Formula & Symmetry & Functional & Result \\
\hline
tetragonal La$_{2}$Ni$_{4}$AuSi$_{3}$ & P$\bar{4}$m2, tetragonal & r2SCAN meta-GGA & imaginary part of the interband dielectric function at 3 eV 9.7; imaginary part of the interband dielectric function at 5 eV 8.3 \\
Li3TlIn2O6 & C2/m & r2SCAN meta-GGA & mean atoms-in-molecules (AIM) charge on Li 0.91 e; mean atoms-in-molecules (AIM) charge on Tl 1.51 e; mean atoms-in-molecules (AIM) charge on In 1.88 e; mean atoms-in-molecules (AIM) charge on O -1.33 e \\
Mn2Rh3Ge & P-3m1 & r2SCAN meta-GGA & shear modulus 96.3 GPa; Young's modulus (Y) 248 GPa; Poisson coefficient 0.29; D$_{calc}$ 9.86 g/cc; bulk modulus (K) 195 GPa; universal elastic anisotropy (A$_{U}$) 0.13 \\
orthorhombic LaGdHf$_{2}$O$_{7}$ & Imma, orthorhombic & r2SCAN meta-GGA & magnetic moment per atom 0.00 μB per atom \\